Computed values

At the ωB97M-V/SMD//B3LYP-D4 with no outer waters level, aqueous-phase [RuI(H$_2$O)$_5$]+ (octahedral, singlet) shows an IAO-derived charge on the ruthenium atom of 0.81 e, a q$_{IAO}$(I ligand) of -0.63 e, an average intrinsic atomic orbital (IAO) charge per coordinated water molecule of 0.17 e and a most positive H atomic charge (IAO) of 0.435 e.
According to ωB97M-V/SMD//B3LYP-D4 with no outer waters, the uncharged aqueous species [Ru(C$_2$H$_4$NO$_2$)(OH)(H$_2$O)$_3$] (octahedral, singlet, ligand bound by 1 amine N and 1 carboxyl O; ligand, in any protonation state: glycinate) has an IAO-derived charge on the ruthenium atom of 0.83 e, a total IAO charge on the glycinate ligand of -0.53 e, an average intrinsic atomic orbital (IAO) charge per coordinated water molecule of 0.13 e, an IAO fragment charge of the hydroxido ligand of -0.69 e and a most positive H atomic charge (IAO) of 0.430 e.